Relaxed structures from a DFT study of Fe on B's site in free-standing monolayer h-BN

They can include metastable forms and reference structures, such as a clean host or a free molecule. Learned potentials proposed many of the starting structures, and made any amorphous part.

A slab (B80FeN81, charge -2, net moment 3 μB), relaxed in HSE06:
162
Lattice="22.4557 0 0 -11.2278 19.4472 0 0 0 16" pbc="T T F"
N 0 10.082 6.934
B -1.248 10.802 6.926
B 1.248 10.802 6.925
N -1.248 12.244 6.902
N 1.248 12.244 6.901
N 3.744 12.244 6.95
B -2.497 12.965 6.925
B 0 12.965 6.897
B 2.497 12.965 6.923
N -2.496 14.406 6.931
N 0 14.406 6.899
N 2.496 14.406 6.928
B -1.249 15.127 6.922
B 1.249 15.127 6.92
N -1.248 16.567 6.947
N 1.248 16.567 6.944
B 9.979 0.001 7.036
B 12.477 0.001 7.034
N -3.743 7.923 7.048
N -1.248 7.922 7.028
N 1.248 7.922 7.029
N 3.743 7.922 7.049
B -4.99 8.641 7.043
B -2.495 8.64 7.007
B 0 8.639 6.994
B 2.495 8.64 7.007
B 4.991 8.641 7.043
N -4.991 10.083 7.008
N -2.496 10.083 6.953
N 2.496 10.083 6.952
N 4.991 10.083 7.006
B -6.239 10.804 7.045
B -3.744 10.803 6.968
B 3.744 10.803 6.966
B 6.24 10.804 7.043
N -6.238 12.244 7.05
N -3.744 12.244 6.953
N 6.239 12.244 7.047
B -4.993 12.966 7.007
B 4.993 12.966 7.003
N -4.991 14.406 7.028
N 4.991 14.406 7.023
B -3.746 15.128 6.992
B 3.747 15.128 6.987
N -3.743 16.567 7.025
N 3.744 16.567 7.02
B -2.498 17.288 7.001
B 0 17.288 6.96
B 2.498 17.288 6.997
N -2.495 18.728 7.043
N 0 18.728 6.998
N 2.495 18.728 7.039
B 7.483 0 7.131
B 14.973 0 7.126
N 9.979 1.441 7.075
N 12.477 1.441 7.073
B 8.727 2.159 7.127
B 11.228 2.161 7.082
B 13.729 2.16 7.124
N 8.731 3.6 7.141
N 11.228 3.601 7.105
N 13.725 3.6 7.138
B 9.979 4.32 7.12
B 12.477 4.32 7.119
N 7.484 5.761 7.144
N 9.98 5.762 7.122
N 12.476 5.762 7.121
N 14.972 5.761 7.142
B -3.741 6.48 7.134
B -1.247 6.479 7.138
B 1.247 6.479 7.139
B 3.742 6.48 7.136
B 6.234 6.478 7.132
B 8.731 6.481 7.123
B 11.228 6.482 7.12
B 13.725 6.481 7.122
B 16.222 6.478 7.13
N 6.237 7.921 7.082
N 8.733 7.923 7.111
N 11.228 7.923 7.124
N 13.723 7.923 7.111
N 16.219 7.921 7.081
B 7.485 8.643 7.089
B 9.98 8.645 7.125
B 12.475 8.645 7.125
B 14.971 8.643 7.089
N 7.486 10.085 7.082
N 9.981 10.086 7.146
N 12.475 10.086 7.146
N 14.969 10.085 7.083
B 8.735 10.81 7.132
B 13.721 10.81 7.133
B -7.487 12.967 7.137
B 7.487 12.967 7.134
B -6.24 15.128 7.139
B 6.241 15.128 7.134
B -4.993 17.288 7.137
B 4.994 17.288 7.131
N 7.48 1.44 7.171
N 14.975 1.44 7.167
N 6.235 3.6 7.249
N 16.221 3.6 7.245
B 7.48 4.318 7.176
B 14.976 4.318 7.173
N -2.497 5.767 7.189
N 0 5.767 7.208
N 2.498 5.767 7.191
N 4.988 5.758 7.175
N 17.468 5.758 7.173
B 11.228 10.81 7.179
N 8.735 12.249 7.175
N 13.721 12.249 7.177
N -7.482 14.401 7.191
N 7.483 14.401 7.187
N -6.234 16.564 7.207
N 6.234 16.564 7.201
N -4.985 18.727 7.188
N 4.985 18.727 7.182
B 6.225 2.157 7.275
B 16.23 2.157 7.271
B 4.981 4.313 7.277
B 17.475 4.313 7.273
N 11.228 12.247 7.252
B 9.983 12.977 7.278
B 12.473 12.977 7.279
N 4.987 1.44 7.409
N 17.469 1.44 7.404
N 3.741 3.598 7.41
N 18.715 3.598 7.407
B -2.496 4.328 7.365
B 0 4.33 7.423
B 2.496 4.328 7.367
N 9.982 14.408 7.41
N 12.474 14.408 7.411
B -8.727 15.121 7.368
B 8.727 15.121 7.365
B -7.478 17.282 7.423
B 7.478 17.282 7.418
B -6.231 19.444 7.366
B 6.232 19.444 7.36
N -1.26 3.635 7.52
N 1.26 3.635 7.521
N -8.71 16.538 7.522
N 8.71 16.538 7.518
N -7.449 18.721 7.521
N 7.45 18.721 7.516
B 3.722 2.149 7.566
B 18.733 2.149 7.562
B 11.228 15.149 7.566
N 2.503 1.445 7.874
N 19.952 1.445 7.872
B -1.244 2.234 7.943
B 1.243 2.234 7.944
N 11.228 16.557 7.875
B -9.915 17.253 7.946
B 9.915 17.253 7.943
B -8.671 19.407 7.945
B 8.671 19.407 7.942
N 0 1.727 8.372
N -9.732 18.583 8.375
N 9.731 18.583 8.372
Fe -0.001 0 9.103

A slab (B80FeN81, net moment 3 μB), relaxed in HSE06:
162
Lattice="22.4557 0 0 -11.2278 19.4472 0 0 0 16" pbc="T T F"
N -1.248 7.93 7.142
N 1.248 7.93 7.137
N 3.744 7.926 7.141
B -4.991 8.643 7.145
B -2.496 8.647 7.127
B 0 8.648 7.118
B 2.496 8.647 7.118
B 4.991 8.643 7.132
B 7.485 8.639 7.15
N -4.99 10.083 7.126
N -2.496 10.087 7.1
N 0 10.089 7.088
N 2.496 10.087 7.091
N 4.99 10.083 7.112
N 7.485 10.079 7.142
B -6.238 10.801 7.146
B -3.744 10.806 7.114
B -1.248 10.808 7.092
B 1.248 10.808 7.087
B 3.743 10.806 7.102
B 6.238 10.801 7.133
N -3.744 12.247 7.126
N -1.248 12.249 7.098
N 1.248 12.249 7.094
N 3.743 12.247 7.113
B -2.496 12.968 7.124
B 0 12.969 7.106
B 2.496 12.968 7.115
N 0 14.409 7.132
N 2.496 14.408 7.147
N 11.228 3.598 7.238
B 9.979 4.318 7.232
B 12.477 4.317 7.234
N 4.989 5.76 7.247
N 7.484 5.758 7.22
N 9.98 5.758 7.202
N 12.477 5.757 7.206
N 14.973 5.758 7.229
B -3.744 6.487 7.223
B -1.249 6.492 7.229
B 1.249 6.492 7.224
B 3.745 6.488 7.212
B 6.236 6.479 7.203
B 8.732 6.477 7.192
B 11.228 6.477 7.19
B 13.725 6.477 7.199
B 16.221 6.478 7.215
N -3.744 7.926 7.153
N 6.237 7.919 7.153
N 8.732 7.918 7.163
N 11.228 7.917 7.17
N 13.724 7.918 7.171
N 16.219 7.919 7.166
B 9.98 8.637 7.164
B 12.476 8.637 7.169
B 14.971 8.638 7.161
N 9.98 10.078 7.17
N 12.476 10.078 7.175
N 14.971 10.079 7.154
B 8.733 10.798 7.17
B 11.228 10.797 7.193
B 13.723 10.798 7.179
N -6.237 12.241 7.169
N 6.237 12.241 7.154
N 8.732 12.238 7.21
N 11.228 12.236 7.248
N 13.723 12.238 7.221
B -4.991 12.965 7.166
B 4.991 12.965 7.152
B 7.483 12.956 7.211
B 14.972 12.957 7.225
N -4.992 14.406 7.212
N -2.497 14.409 7.155
N 4.991 14.406 7.198
B -3.744 15.128 7.205
B -1.249 15.129 7.159
B 1.248 15.129 7.155
B 3.744 15.127 7.194
N -1.249 16.569 7.194
N 1.248 16.569 7.19
N 3.745 16.568 7.243
B -2.497 17.288 7.237
B 0 17.288 7.204
B 2.497 17.288 7.231
N 0 18.728 7.231
B 7.482 0 7.327
B 9.979 0 7.252
B 12.477 0 7.251
B 14.974 0 7.324
N 7.478 1.44 7.334
N 9.978 1.44 7.26
N 12.478 1.44 7.26
N 14.978 1.44 7.335
B 8.728 2.159 7.283
B 11.228 2.159 7.251
B 13.728 2.159 7.286
N 6.234 3.6 7.342
N 8.73 3.599 7.262
N 13.726 3.598 7.267
B 4.986 4.32 7.348
B 7.482 4.318 7.272
B 14.975 4.318 7.279
N -2.498 5.774 7.271
N 0 5.779 7.288
N 2.499 5.775 7.262
N 17.468 5.759 7.259
B 9.98 12.955 7.278
B 12.475 12.956 7.284
N -7.482 14.395 7.295
N 7.48 14.394 7.281
B -6.238 15.124 7.293
B 6.237 15.123 7.278
N -3.746 16.568 7.252
B -4.992 17.287 7.336
B 4.991 17.286 7.327
N -2.498 18.728 7.267
N 2.498 18.728 7.264
B 6.229 2.16 7.393
B 16.229 2.159 7.398
N 16.223 3.599 7.35
B -2.5 4.343 7.43
B 2.502 4.345 7.421
B 17.472 4.318 7.359
N 9.979 14.391 7.392
N 12.476 14.392 7.398
B 8.725 15.102 7.402
B 13.729 15.104 7.412
N -6.239 16.564 7.375
N 6.237 16.563 7.363
N -4.993 18.728 7.382
N 4.993 18.727 7.376
B 4.991 0.001 7.504
B 17.465 0 7.502
N 4.98 1.443 7.511
N 17.477 1.441 7.515
N 3.74 3.604 7.467
N 18.718 3.602 7.477
B 0.001 4.353 7.483
B 11.227 15.107 7.505
B -7.481 17.279 7.526
B 7.479 17.277 7.519
B 3.729 2.164 7.611
B 18.73 2.161 7.619
N -1.257 3.648 7.574
N 1.26 3.651 7.569
N -8.718 16.533 7.562
N 8.715 16.53 7.553
N -7.477 18.724 7.623
N 7.476 18.722 7.62
N 11.226 16.531 7.744
B 9.947 17.219 7.822
B 12.502 17.223 7.819
N 2.485 1.456 7.865
N 19.975 1.452 7.872
B -1.248 2.257 7.949
B 1.253 2.261 7.945
B -8.706 19.442 7.888
B 8.705 19.436 7.895
N -9.852 18.605 8.162
N 9.844 18.595 8.178
N 0.005 1.729 8.377
Fe 11.226 19.442 8.913

A slab (B80FeN81, charge +1, net moment 2 μB), relaxed in rev-vdW-DF2:
162
Lattice="22.5838 0 0 -11.2919 19.5581 0 0 0 16" pbc="T T F"
B 10.04 0.002 7.302
B 12.544 0.002 7.3
N 10.038 1.45 7.298
N 12.546 1.45 7.297
N 15.054 1.45 7.348
B 8.787 2.176 7.315
B 11.292 2.175 7.291
B 13.797 2.176 7.313
N 8.784 3.623 7.306
N 11.292 3.623 7.285
N 13.8 3.623 7.304
B 7.533 4.349 7.323
B 10.039 4.348 7.288
B 12.545 4.348 7.288
B 15.051 4.349 7.321
N 7.529 5.795 7.306
N 10.038 5.795 7.283
N 12.546 5.795 7.282
N 15.054 5.795 7.304
N 17.563 5.796 7.348
B 6.278 6.521 7.315
B 8.785 6.52 7.289
B 11.292 6.519 7.28
B 13.799 6.52 7.288
B 16.306 6.521 7.313
N -3.766 7.97 7.317
N -1.255 7.969 7.338
N 1.256 7.969 7.338
N 3.766 7.97 7.318
N 6.275 7.968 7.298
N 8.783 7.968 7.286
N 11.292 7.967 7.283
N 13.8 7.968 7.285
N 16.309 7.968 7.297
B -2.512 8.695 7.315
B 0 8.695 7.324
B 2.512 8.695 7.315
B 5.022 8.694 7.3
B 7.53 8.691 7.291
B 10.038 8.69 7.289
B 12.546 8.69 7.289
B 15.054 8.691 7.291
B 17.562 8.694 7.3
N -5.019 10.141 7.294
N -2.51 10.141 7.296
N 0 10.141 7.299
N 2.51 10.141 7.296
N 5.019 10.141 7.293
N 7.529 10.14 7.298
N 10.038 10.14 7.306
N 12.546 10.14 7.306
N 15.055 10.14 7.298
B -3.765 10.865 7.294
B -1.255 10.866 7.293
B 1.255 10.866 7.293
B 3.765 10.865 7.293
B 6.274 10.862 7.301
B 8.783 10.861 7.315
B 11.292 10.86 7.324
B 13.801 10.861 7.315
B 16.31 10.862 7.301
N -6.273 12.312 7.319
N -3.764 12.314 7.298
N -1.255 12.314 7.288
N 1.255 12.314 7.287
N 3.764 12.314 7.296
N 6.273 12.312 7.318
B -5.018 13.035 7.318
B -2.509 13.038 7.294
B 0 13.039 7.287
B 2.509 13.038 7.293
B 5.017 13.035 7.316
N -5.018 14.486 7.341
N -2.509 14.488 7.301
N 0 14.488 7.288
N 2.509 14.488 7.3
N 5.018 14.486 7.339
B -3.761 15.21 7.327
B -1.254 15.212 7.294
B 1.254 15.212 7.294
B 3.761 15.21 7.325
N -3.763 16.661 7.341
N -1.254 16.661 7.298
N 1.254 16.661 7.297
N 3.763 16.661 7.339
B -2.506 17.386 7.318
B 0 17.386 7.294
B 2.506 17.386 7.316
N -2.507 18.835 7.32
N 0 18.835 7.294
N 2.507 18.835 7.317
B 7.537 0.003 7.355
B 15.047 0.003 7.352
N 7.53 1.45 7.351
B 6.282 2.178 7.396
B 16.301 2.178 7.393
N 6.276 3.624 7.369
N 16.308 3.624 7.367
B 5.028 4.352 7.395
B 17.556 4.352 7.393
N -2.513 5.801 7.402
N 0 5.8 7.437
N 2.513 5.801 7.403
N 5.021 5.796 7.35
B -1.258 6.528 7.391
B 1.258 6.527 7.392
B 3.771 6.526 7.353
B 18.813 6.526 7.352
N 8.783 12.312 7.35
N 11.292 12.311 7.37
N 13.801 12.312 7.351
B 7.526 13.029 7.354
B 10.037 13.028 7.395
B 12.547 13.028 7.396
B 15.058 13.029 7.355
N -7.525 14.481 7.406
N 7.525 14.481 7.403
B -6.268 15.204 7.395
B 6.268 15.204 7.392
N -6.269 16.658 7.44
N 6.269 16.658 7.438
B -5.01 17.384 7.395
B 5.01 17.384 7.392
N -5.011 18.834 7.406
N 5.011 18.834 7.402
B 5.042 0.005 7.49
B 17.541 0.005 7.486
N 5.024 1.451 7.479
N 17.56 1.451 7.476
B 18.803 2.183 7.547
N 3.769 3.625 7.478
N 18.815 3.625 7.475
B 0 4.368 7.548
B 2.525 4.364 7.488
B 20.058 4.364 7.486
N 10.037 14.482 7.478
N 12.547 14.482 7.479
B 8.775 15.189 7.488
B 11.292 15.193 7.55
B 13.809 15.189 7.49
B 7.509 17.374 7.548
B 3.78 2.183 7.55
N -1.264 3.644 7.594
N 1.264 3.644 7.596
N -8.768 16.642 7.597
N 8.768 16.642 7.595
B -7.509 17.374 7.551
N -7.505 18.831 7.597
N 7.504 18.831 7.594
N 2.519 1.455 7.718
N 20.064 1.455 7.716
N 11.292 16.649 7.718
B 2.571 0.008 7.778
B 20.012 0.008 7.777
B 1.292 2.223 7.778
B 21.292 2.223 7.777
B 10.013 17.327 7.777
B 12.571 17.328 7.778
N 0 1.596 8.051
N -9.91 18.76 8.053
N 9.909 18.76 8.051
Fe -0.002 0 8.72

A slab (B80FeN81, net moment 5 μB), relaxed in rev-vdW-DF2:
162
Lattice="22.5838 0 0 -11.2919 19.5581 0 0 0 16" pbc="T T F"
N -2.51 10.141 7.042
N 0 10.141 7.035
N 2.51 10.141 7.042
B -3.765 10.865 7.046
B -1.255 10.865 7.024
B 1.255 10.865 7.024
B 3.765 10.865 7.046
N -3.765 12.314 7.041
N -1.255 12.314 7.005
N 1.255 12.314 7.006
N 3.765 12.314 7.041
B -2.51 13.039 7.024
B 0 13.039 7.002
B 2.51 13.039 7.024
N -2.51 14.488 7.035
N 0 14.488 7.006
N 2.51 14.488 7.035
B -1.255 15.212 7.024
B 1.255 15.212 7.024
N -1.255 16.661 7.042
N 1.255 16.661 7.042
B 0 17.386 7.047
B 10.038 0.001 7.091
B 12.546 0.001 7.092
N 10.036 1.45 7.105
N 12.547 1.45 7.106
B 8.781 2.173 7.145
B 11.292 2.174 7.101
B 13.803 2.173 7.145
N 8.782 3.622 7.14
N 11.292 3.622 7.104
N 13.802 3.622 7.141
B 10.037 4.346 7.112
B 12.547 4.346 7.112
N 7.528 5.794 7.139
N 10.037 5.795 7.104
N 12.547 5.795 7.104
N 15.056 5.794 7.14
B 6.273 6.518 7.144
B 8.782 6.519 7.111
B 11.292 6.52 7.1
B 13.802 6.519 7.112
B 16.311 6.518 7.145
N -3.765 7.969 7.112
N -1.255 7.969 7.122
N 1.255 7.969 7.122
N 3.765 7.969 7.111
N 6.273 7.967 7.104
N 8.783 7.968 7.102
N 11.292 7.968 7.103
N 13.801 7.968 7.102
N 16.31 7.967 7.104
B -5.02 8.693 7.091
B -2.51 8.692 7.088
B 0 8.692 7.09
B 2.51 8.692 7.088
B 5.02 8.693 7.09
B 7.528 8.692 7.099
B 10.037 8.693 7.11
B 12.546 8.693 7.11
B 15.056 8.692 7.1
N -5.019 10.141 7.066
N 5.019 10.141 7.066
N 7.529 10.142 7.103
N 10.038 10.142 7.137
N 12.546 10.142 7.137
N 15.055 10.142 7.103
B -6.274 10.865 7.089
B 6.274 10.865 7.089
B 8.784 10.867 7.142
B 13.8 10.867 7.142
N -6.273 12.313 7.11
N 6.273 12.313 7.11
B -5.019 13.038 7.087
B 5.019 13.038 7.087
N -5.018 14.487 7.12
N 5.018 14.487 7.12
B -3.764 15.212 7.089
B 3.764 15.212 7.089
N -3.763 16.661 7.121
N 3.763 16.661 7.121
B -2.509 17.386 7.088
B 2.509 17.386 7.088
N -2.508 18.835 7.112
N 0 18.835 7.067
N 2.508 18.835 7.112
B 7.531 0.001 7.185
B 15.052 0.001 7.186
N 7.526 1.45 7.2
N 15.057 1.45 7.2
N 6.273 3.622 7.25
B 7.527 4.346 7.173
B 15.057 4.346 7.173
N 5.018 5.793 7.199
N 17.565 5.793 7.2
B -3.766 6.522 7.186
B -1.256 6.523 7.221
B 1.256 6.523 7.221
B 3.766 6.522 7.185
B 11.292 10.867 7.17
N 8.784 12.316 7.196
N 11.292 12.315 7.246
N 13.8 12.316 7.196
B -7.527 13.036 7.183
B 7.527 13.036 7.183
B -6.271 15.209 7.219
B 6.271 15.209 7.219
B -5.015 17.385 7.22
B 5.015 17.385 7.22
B 6.271 2.174 7.285
B 16.313 2.174 7.285
N 16.311 3.622 7.25
B 5.018 4.344 7.284
B 17.566 4.344 7.285
N -2.513 5.802 7.256
N 0 5.802 7.292
N 2.513 5.802 7.256
B 10.039 13.041 7.281
B 12.545 13.041 7.281
N -7.524 14.481 7.253
N 7.524 14.481 7.253
N -6.268 16.658 7.29
N 6.268 16.658 7.291
N -5.011 18.834 7.255
N 5.011 18.834 7.256
B 5.036 0 7.401
B 17.548 0 7.402
N 5.02 1.45 7.415
N 17.564 1.45 7.415
N 3.766 3.622 7.415
N 18.818 3.623 7.415
B -2.518 4.361 7.402
B 2.518 4.361 7.402
N 10.038 14.485 7.412
N 12.546 14.485 7.411
B -8.774 15.197 7.399
B 8.774 15.197 7.399
B 3.763 2.172 7.54
B 18.821 2.173 7.541
B 0 4.363 7.473
B 11.292 15.213 7.538
B -7.513 17.377 7.472
B 7.513 17.377 7.472
N -1.268 3.654 7.553
N 1.268 3.654 7.553
N -8.762 16.633 7.551
N 8.762 16.633 7.551
N -7.493 18.83 7.552
N 7.493 18.829 7.553
N 2.52 1.455 7.805
N 20.064 1.455 7.805
N 11.292 16.649 7.803
B -1.271 2.237 7.867
B 1.271 2.237 7.866
B -9.991 17.339 7.865
B 9.991 17.339 7.865
B -8.719 19.541 7.866
B 8.719 19.541 7.866
N 0 1.662 8.217
N -9.853 18.727 8.216
N 9.853 18.727 8.216
Fe 0 0 8.998

A slab (B80FeN81, charge -1, net moment 4 μB), relaxed in rev-vdW-DF2:
162
Lattice="22.5838 0 0 -11.2919 19.5581 0 0 0 16" pbc="T T F"
N -1.255 12.314 6.94
N 1.255 12.314 6.937
B 0 13.039 6.936
N 0 14.488 6.94
B 10.036 0 7.043
B 12.548 0 7.047
B -5.018 8.691 7.047
B -2.509 8.69 7.031
B 0 8.69 7.023
B 2.508 8.69 7.022
B 5.018 8.691 7.033
N -5.019 10.141 7.016
N -2.509 10.141 6.981
N 0 10.141 6.967
N 2.509 10.141 6.973
N 5.019 10.141 7.004
B -6.274 10.867 7.043
B -3.764 10.865 6.989
B -1.255 10.864 6.959
B 1.255 10.864 6.956
B 3.764 10.865 6.98
B 6.274 10.867 7.033
N -3.764 12.314 6.979
N 3.764 12.315 6.973
N 6.273 12.314 7.05
B -5.02 13.041 7.026
B -2.51 13.039 6.959
B 2.51 13.039 6.956
B 5.02 13.041 7.021
N -2.51 14.488 6.967
N 2.51 14.488 6.967
B -3.766 15.213 7.021
B -1.256 15.213 6.959
B 1.256 15.213 6.959
B 3.766 15.213 7.022
N -1.255 16.661 6.979
N 1.255 16.661 6.981
B -2.512 17.386 7.026
B 0 17.386 6.989
B 2.512 17.386 7.031
N 0 18.834 7.016
B 7.526 -0.001 7.137
B 15.058 -0.001 7.147
N 10.036 1.449 7.065
N 12.548 1.449 7.07
B 8.776 2.171 7.11
B 11.292 2.172 7.067
B 13.807 2.171 7.119
N 8.78 3.621 7.109
N 11.292 3.622 7.074
N 13.803 3.621 7.119
B 7.521 4.343 7.144
B 10.035 4.345 7.082
B 12.549 4.345 7.087
N 7.526 5.794 7.105
N 10.037 5.795 7.073
N 12.547 5.795 7.079
N 15.058 5.794 7.119
B -3.762 6.518 7.148
B 3.762 6.518 7.133
B 6.268 6.515 7.103
B 8.78 6.518 7.077
B 11.292 6.519 7.071
B 13.804 6.518 7.087
B 16.315 6.515 7.119
N -3.764 7.969 7.064
N -1.255 7.969 7.058
N 1.255 7.968 7.052
N 3.764 7.968 7.05
N 6.272 7.967 7.055
N 8.782 7.968 7.064
N 11.292 7.969 7.073
N 13.802 7.968 7.074
N 16.311 7.967 7.07
B 7.527 8.693 7.054
B 10.037 8.695 7.077
B 12.547 8.695 7.082
B 15.057 8.693 7.067
N 7.529 10.143 7.055
N 10.038 10.144 7.105
N 12.546 10.144 7.109
N 15.055 10.143 7.065
B 8.784 10.872 7.103
B 11.292 10.873 7.144
B 13.8 10.872 7.11
N -6.273 12.314 7.057
B -7.528 13.041 7.137
B 7.528 13.041 7.133
N -5.018 14.487 7.053
N 5.018 14.488 7.052
N -3.764 16.661 7.053
N 3.764 16.661 7.057
N -2.509 18.834 7.057
N 2.509 18.834 7.063
N 7.524 1.449 7.163
N 15.06 1.449 7.175
N 6.271 3.621 7.227
N 16.312 3.621 7.243
B 15.062 4.343 7.158
N -2.512 5.801 7.212
N 0 5.801 7.233
N 2.512 5.801 7.201
N 5.016 5.792 7.159
N 17.567 5.792 7.175
B -1.254 6.518 7.165
B 1.254 6.518 7.159
N 8.784 12.318 7.159
N 11.292 12.317 7.227
N 13.799 12.318 7.163
N -7.524 14.482 7.201
N 7.524 14.482 7.201
B -6.274 15.213 7.157
B 6.274 15.214 7.159
N -6.268 16.658 7.227
N 6.268 16.658 7.233
B -5.021 17.385 7.157
B 5.02 17.385 7.164
N -5.012 18.833 7.201
N 5.012 18.833 7.211
B 6.261 2.169 7.263
B 16.322 2.169 7.277
B 5.009 4.338 7.261
B 17.575 4.338 7.277
B 10.04 13.051 7.261
B 12.544 13.051 7.263
N 5.017 1.449 7.403
N 17.566 1.449 7.416
N 3.763 3.621 7.403
N 18.82 3.621 7.416
B -2.51 4.354 7.382
B 0 4.356 7.441
B 2.51 4.354 7.373
N 10.038 14.489 7.403
N 12.546 14.489 7.403
B -8.776 15.207 7.371
B 8.776 15.207 7.372
B -7.519 17.38 7.435
B 7.519 17.38 7.441
B -6.266 19.555 7.371
B 6.266 19.555 7.382
N -1.267 3.657 7.539
N 1.268 3.657 7.534
N -8.759 16.632 7.53
N 8.759 16.632 7.534
N -7.491 18.828 7.53
N 7.492 18.828 7.538
B 3.746 2.163 7.556
B 18.838 2.163 7.567
B 11.292 15.232 7.555
N 2.52 1.455 7.859
N 20.065 1.454 7.867
B -1.253 2.242 7.94
B 1.255 2.242 7.936
N 11.292 16.648 7.859
B -9.977 17.351 7.933
B 9.978 17.35 7.936
B -8.723 19.523 7.933
B 8.724 19.523 7.94
N 0.001 1.718 8.344
N -9.804 18.699 8.338
N 9.805 18.698 8.343
Fe 0.002 -0.001 9.064
